Simulation summary

| crystal | space group | system | theory | near-Fermi-level density of states (DOS, window half-width ≈ 0.2 eV) [states/eV per atom] | energy relative to the unstrained structure [meV/atom] | direction-averaged in-plane stress σip (positive for tension) [GPa] |
|---|---|---|---|---|---|---|
| Ti4NiAg | P4/mmm | +1% isotropic strain within the (110) plane | hybrid DFT (HSE06) | 0.519 | 1.753 | 1.602 |